Simulation summary

HISS gives Ni at the Zn position in wurtzite ZnO in P6₃mc (spin magnetic moments of 3 and 2 μB in charge states +1 and 0, respectively) (remark: from an extrapolated curve; such barriers missed their lab check, and real ones can be far lower) a classical barrier to electron trapping by the defect in charge state +1, from configuration-coordinate curves of 0.38 eV.

DFT (r2SCAN) gives Mn at the Si position in beta-SiC (spin magnetic moments of 3 and 4 μB in charge states 0 and -1, respectively) (remark: such barriers missed their lab check, and real ones can be far lower) a classical barrier to electron trapping by the defect in charge state 0, from configuration-coordinate curves of 0.01 eV, a Marcus barrier for electron capture in charge state 0 of 0.01 eV and an E_b (Marcus), hole capture, q = -1 of 1.08 eV.

hybrid DFT (HSE06) predicts that a vacancy of O next to a vacancy of O in alpha-Al2O3 in R-3c (net spin 0 μB at charge 0 and 1 μB at charge -1) (remark: such barriers missed their lab check, and real ones can be far lower) has a classical barrier to electron trapping by the defect in charge state 0, from configuration-coordinate curves of 0.00 eV and a Marcus barrier for electron capture in charge state 0 of 0.01 eV.

DD-r²SCAN gives Ru at the Ti position in tetragonal TiSrO₃ (spin magnetic moments of 2 and 3 μB in charge states +2 and +1, respectively) (remark: a lower electronic state was found; the carrier changes its orbital on the way; depends on the cell's size; may include a distortion of the host itself; from an extrapolated curve; such barriers missed their lab check, and real ones can be far lower) a classical hole-capture energy barrier from the crossing of the configuration-coordinate curves, initial charge +1 of 0.03 eV.

DFT (r2SCAN) gives Sn at the La position in hexagonal La₂O₃ in P3̄m1 (spin magnetic moments of 1 and 0 μB in charge states 0 and -1, respectively) (remark: one charge is never the lowest (negative U); the host also self-traps holes; from an extrapolated curve; such barriers missed their lab check, and real ones can be far lower) a classical hole-capture energy barrier from the crossing of the configuration-coordinate curves, initial charge -1 of 0.25 eV.

DFT (r2SCAN) gives Fe on Hf's site in HfZrO4 in Pc (net spin 5 μB at charge -1 and 4 μB at charge -2) (remark: the host also self-traps holes; such barriers missed their lab check, and real ones can be far lower) a classical hole-capture energy barrier from the crossing of the configuration-coordinate curves, initial charge -2 of 1.48 eV and an E_b (Marcus), hole capture, q = -2 of 1.35 eV.

HISS predicts that Ni at the Ti position in anatase (TiO₂) (spin magnetic moments of 0 and 1 μB in charge states 0 and -1, respectively) (remark: the same atoms are lower as another defect; from an extrapolated curve; such barriers missed their lab check, and real ones can be far lower) has a classical barrier to electron trapping by the defect in charge state 0, from configuration-coordinate curves of 0.96 eV.

hybrid DFT (HSE06) gives Pb at the Zr position in monoclinic ZrO₂ in P2₁/c (spin magnetic moments of 0 and 1 μB in charge states 0 and -1, respectively) (remark: one charge is never the lowest (negative U); such barriers missed their lab check, and real ones can be far lower) a classical barrier to electron trapping by the defect in charge state 0, from configuration-coordinate curves of 0.22 eV and a Marcus barrier for electron capture in charge state 0 of 0.19 eV.

hybrid DFT (HSE06) predicts that a pair made of an In vacancy defect and Ti at the In position in cubic In₂O₃ (on In bonded to 6 O at 2.18 Å on average and In bonded to 6 O at 2.19 Å on average, magnetization 2 μB per cell at charge +2 and 1 μB per cell at charge +1) (remark: the same atoms are lower as another defect; from an extrapolated curve; such barriers missed their lab check, and real ones can be far lower) has a classical barrier to electron trapping by the defect in charge state +2, from configuration-coordinate curves of 0.21 eV and a Marcus barrier for electron capture in charge state +2 of 0.29 eV.

DFT (r2SCAN) gives a pair made of an O vacancy defect and C at the Si position in alpha-quartz SiO₂ in P3₂21 (spin state with total moment 1 μB for defect charge +1 and 0 μB for defect charge 0, metastable form of the defect at charge +1) (remark: one charge is never the lowest (negative U); one vibration describes it poorly; from an extrapolated curve; such barriers missed their lab check, and real ones can be far lower) a classical hole-capture energy barrier from the crossing of the configuration-coordinate curves, initial charge 0 of 0.09 eV and an E_b (Marcus), hole capture, q = 0 of 0.03 eV.

DFT (r2SCAN) predicts that N at the O position in zircon-type ZrSiO₄ (spin magnetic moments of 1 and 2 μB in charge states +4 and +3, respectively) (remark: it has rearranged away from the named sites; the same atoms are lower as another defect; one charge is never the lowest (negative U); one vibration describes it poorly; from an extrapolated curve; such barriers missed their lab check, and real ones can be far lower) has a classical hole-capture energy barrier from the crossing of the configuration-coordinate curves, initial charge +3 of 1.49 eV.

hybrid DFT (HSE06) predicts that N at the O position in rhombohedral AlLaO₃ (spin magnetic moments of 2 and 1 μB in charge states +1 and 0, respectively) (remark: one charge is never the lowest (negative U); the spin is unsure; the carrier changes its orbital on the way; from an extrapolated curve; such barriers missed their lab check, and real ones can be far lower) has a classical barrier to electron trapping by the defect in charge state +1, from configuration-coordinate curves of 2.20 eV.

DD-r²SCAN predicts that a pair made of a Zn vacancy defect and Mg at the Zn position in indium gallium zinc oxide (InGaZnO₄) in P2/m (no cation disorder, net spin moment per supercell 1 μB in charge state -1 and 0 μB in charge state -2) (remark: one charge is never the lowest (negative U); the carrier changes its orbital on the way; such barriers missed their lab check, and real ones can be far lower) has a classical barrier to electron trapping by the defect in charge state -1, from configuration-coordinate curves of 0.10 eV, a Marcus barrier for electron capture in charge state -1 of 0.17 eV and an E_b (Marcus), hole capture, q = -2 of 0.04 eV.

hybrid DFT (HSE06) gives a pair made of Ge at the Si position and Ge at the Si position in β-Si₃N₄ in P6₃/m (spin state with total moment 1 μB for defect charge -1 and 0 μB for defect charge -2, metastable form of the defect at charge -1) (remark: it has rearranged away from the named sites; one charge is never the lowest (negative U); from an extrapolated curve; such barriers missed their lab check, and real ones can be far lower) a classical hole-capture energy barrier from the crossing of the configuration-coordinate curves, initial charge -2 of 1.55 eV.

hybrid DFT (HSE06) gives a pair made of substitutional B and substitutional Al in diamond cubic Si in Fd3̄m (spin magnetic moments of 1 and 0 μB in charge states -1 and -2, respectively) (remark: the pair isn't bound at some charges; such barriers missed their lab check, and real ones can be far lower) a classical barrier to electron trapping by the defect in charge state -1, from configuration-coordinate curves of 0.34 eV.

HISS gives Mg on Ge's site in α-quartz GeO2 in P3121 (net spin 1 μB at charge +1 and 0 μB at charge 0) (remark: it has rearranged away from the named sites; the same atoms are lower as another defect; such barriers missed their lab check, and real ones can be far lower) a classical barrier to electron trapping by the defect in charge state +1, from configuration-coordinate curves of 1.56 eV, a Marcus barrier for electron capture in charge state +1 of 1.59 eV and an E_b (Marcus), hole capture, q = 0 of 0.11 eV.

HISS gives a pair made of Li at the Ga position and B at the Ga position in wurtzite GaN in P6₃mc (spin magnetic moments of 0 and 1 μB in charge states 0 and -1, respectively) (remark: the same atoms are lower as another defect; a lower electronic state was found; the carrier changes its orbital on the way; one vibration describes it poorly; such barriers missed their lab check, and real ones can be far lower) a classical hole-capture energy barrier from the crossing of the configuration-coordinate curves, initial charge -1 of 0.49 eV.

DD-r²SCAN gives a pair made of an As vacancy defect and Si at the As position in zinc-blende GaAs in F4̄3m (spin magnetic moments of 0 and 1 μB in charge states 0 and -1, respectively) (remark: one charge is never the lowest (negative U); such barriers missed their lab check, and real ones can be far lower) a classical barrier to electron trapping by the defect in charge state 0, from configuration-coordinate curves of 0.02 eV and a Marcus barrier for electron capture in charge state 0 of 0.01 eV.

hybrid DFT (HSE06) gives Cr at the Al position in cubic AlAs (spin magnetic moments of 2 and 3 μB in charge states +1 and 0, respectively) (remark: may be a broken-symmetry spin state; from an extrapolated curve; such barriers missed their lab check, and real ones can be far lower) a classical hole-capture energy barrier from the crossing of the configuration-coordinate curves, initial charge 0 of 0.04 eV.

DD-r²SCAN gives C on B's site in BN in F-43m (net spin 1 μB at charge 0 and 0 μB at charge -1) (remark: one charge is never the lowest (negative U); from an extrapolated curve; such barriers missed their lab check, and real ones can be far lower) a classical hole-capture energy barrier from the crossing of the configuration-coordinate curves, initial charge -1 of 1.45 eV.

HISS gives Pd at the Ga position in β-Ga₂O₃ in C2/m (at the Ga site with 6 O neighbors (average distance 2.00 Å), spin moment 0 μB in the +1 charge state and 1 μB in the 0 charge state) (remark: the host also self-traps holes; such barriers missed their lab check, and real ones can be far lower) a classical hole-capture energy barrier from the crossing of the configuration-coordinate curves, initial charge 0 of 0.45 eV and an E_b (Marcus), hole capture, q = 0 of 0.37 eV.

DFT (r2SCAN) predicts that Zr at the Ga position in zinc-blende GaP (spin magnetic moments of 1 and 2 μB in charge states 0 and -1, respectively) (remark: such barriers missed their lab check, and real ones can be far lower) has a classical barrier to electron trapping by the defect in charge state 0, from configuration-coordinate curves of 0.11 eV and a Marcus barrier for electron capture in charge state 0 of 0.10 eV.

hybrid DFT (HSE06) predicts that Hg at the Mg position in magnesium oxide (MgO) in Fm3̄m (spin magnetic moments of 0 and 1 μB in charge states 0 and -1, respectively) (remark: such barriers missed their lab check, and real ones can be far lower) has a classical barrier to electron trapping by the defect in charge state 0, from configuration-coordinate curves of 0.02 eV and a Marcus barrier for electron capture in charge state 0 of 0.02 eV.

DFT (r2SCAN) gives Si at the Hf position in ferroelectric orthorhombic HfO₂ (spin magnetic moments of 1 and 0 μB in charge states +1 and 0, respectively) (remark: such barriers missed their lab check, and real ones can be far lower) a classical barrier to electron trapping by the defect in charge state +1, from configuration-coordinate curves of 2.13 eV.

DFT (r2SCAN) predicts that N at the O position in copper oxide (Cu₂O) in Pn3̄m (spin magnetic moments of 1 and 0 μB in charge states 0 and -1, respectively) (remark: from an extrapolated curve; such barriers missed their lab check, and real ones can be far lower) has a classical hole-capture energy barrier from the crossing of the configuration-coordinate curves, initial charge -1 of 0.30 eV.

DFT (r2SCAN) predicts that a pair made of a Si vacancy defect and P at the Si position in zinc-blende SiGe (ordered alloy, total magnetic moment 1 μB for q = 0 and 2 μB for q = -1) (remark: the spin is unsure; the same atoms are lower as another defect; from an extrapolated curve; such barriers missed their lab check, and real ones can be far lower) has a classical barrier to electron trapping by the defect in charge state 0, from configuration-coordinate curves of 0.46 eV and a classical hole-capture energy barrier from the crossing of the configuration-coordinate curves, initial charge -1 of 0.58 eV.

DFT (r2SCAN) predicts that N at the O position in cubic Y₂O₃ (spin state with total moment 1 μB for defect charge +4 and 2 μB for defect charge +3, metastable form of the defect at charge +3) (remark: it has rearranged away from the named sites; one charge is never the lowest (negative U); a lower electronic state was found; from an extrapolated curve; such barriers missed their lab check, and real ones can be far lower) has a classical barrier to electron trapping by the defect in charge state +4, from configuration-coordinate curves of 0.70 eV.

DFT (r2SCAN) predicts that N on S's site in zinc-blende ZnS in F-43m (net spin 0 μB at charge +1 and 1 μB at charge 0) (remark: it has rearranged away from the named sites; the carrier changes its orbital on the way; one vibration describes it poorly; one charge would lose its carrier to a band; such barriers missed their lab check, and real ones can be far lower) has a classical hole-capture energy barrier from the crossing of the configuration-coordinate curves, initial charge 0 of 1.21 eV.

hybrid DFT (HSE06) predicts that Cd at the Sn position in cassiterite (SnO₂) (spin magnetic moments of 2 and 1 μB in charge states 0 and -1, respectively) (remark: the carrier changes its orbital on the way; from an extrapolated curve; such barriers missed their lab check, and real ones can be far lower) has a classical barrier to electron trapping by the defect in charge state 0, from configuration-coordinate curves of 0.70 eV.

DD-r²SCAN gives a pair made of H in an interstitial position and Ca at the Al position in 2H-AlN (spin state with total moment 0 μB for defect charge 0 and 1 μB for defect charge -1, metastable form of the defect at charge -1) (remark: one charge is never the lowest (negative U); one vibration describes it poorly; such barriers missed their lab check, and real ones can be far lower) a classical barrier to electron trapping by the defect in charge state 0, from configuration-coordinate curves of 0.36 eV.